We ran DFT-PBE on double perovskite Ba<sub>2</sub>YTaO<sub>6</sub> (space group Fm-3m, cubic) and found that its magnetic moment is 0.00 μB per atom.
We ran r2SCAN+D4 on (SBr2)(POBr3) (space group P1) and found that its mean atomic volume is 30.8 Å³ per atom.
Measurements on KMnBr3 (NH4CdCl3 type, Pnma) find a density of 3.87 g/cm³ (powder, X-ray). When tetragonal KMnBr<sub>3</sub> (space group I4/mcm, tetragonal) is calculated with r2SCAN+U+rVV10, the mass per unit volume is 3.82 g/cm³ and the formation energy ΔE<sub>cp</sub> relative to the most competing phases is 34 meV per atom.
When orthorhombic CdPd<sub>2</sub>F<sub>6</sub> (space group Pmn2<sub>1</sub>, orthorhombic) is calculated with DFT-r2SCAN, the magnetic moment is 0.00 μB per atom.
In experiments on CsF (B1, Fm-3m), the formation enthalpy is -530.8 kJ/mol (298 K). When CsCl-type CsF is calculated with r2SCAN+rVV10, the formation energy is -2.87 eV atom⁻¹.
When tetragonal SmOBr (space group P4/nmm, tetragonal) is calculated with optB86b-vdW (remark: 4f moments left out), the net magnetic moment per unit area of a freestanding monolayer is 0 μB per nm².
We ran vdW-DF3-opt2 on orthorhombic SrIBr (space group Pnma, orthorhombic) and found that its formation energy is -1.96 eV atom⁻¹.
We ran DFT-r2SCAN on orthorhombic Na<sub>5</sub>AgPdF<sub>8</sub> (space group Immm, orthorhombic) and found that its formation energy is -2.38 eV atom⁻¹.
When tetragonal BaZn<sub>2</sub>Bi<sub>2</sub> (space group P4/nmm, tetragonal) is calculated with DFT-r2SCAN, the formation energy is -0.43 eV atom⁻¹.
When trigonal NaI<sub>7</sub>O<sub>18</sub> (space group P3, trigonal) is calculated with r2SCAN+rVV10, the magnetic moment is 0.00 μB per atom.
We ran GW (G0W0@r2SCAN) on tetragonal SrAgTeF (space group P4/nmm, tetragonal) (start: r²SCAN) and found that its theoretical VBM–CBM gap is 2.58 eV.
When tetragonal LuBiHfO<sub>2</sub> (space group I4mm, tetragonal) is calculated with DFT-r2SCAN, the magnetic moment is 0.00 μB per atom.
When Ba4Cu2InVO10 (space group Fmm2) is calculated with DFT-r2SCAN, the largest local moment is 0.52 μB, the magnetisation μ<sub>0M</sub> is 0.00 T and the energy change from FM to the most stable non-FM ordering is -94 meV per magnetic atom.
When hexagonal KCuTe (space group P6<sub>3</sub>/mmc, hexagonal) is calculated with DFT-r2SCAN, the mean atomic volume is 28.8 Å³ per atom.
When Gd2CrO6 (space group I-42m) is calculated with DFT-r2SCAN, the mass per unit volume is 6.08 g/cm³, the formation energy ΔE<sub>cp</sub> relative to the most competing phases is 29 meV per atom and the atomization energy per atom is 6.11 eV atom⁻¹.
When C14 CrBe<sub>2</sub> is calculated with DFT-PBE, the average sound velocity v<sub>m</sub> is 6.79 km/s, the maximum sound velocity over all directions is 9.18 km/s, the minimum acoustic velocity v<sub>min</sub> over all propagation directions is 6.03 km/s, the polycrystalline acoustic impedance is 39.0 MRayl and the minimum lattice thermal conductivity at 300 K (Cahill model) is 1.76 W m-1 K-1.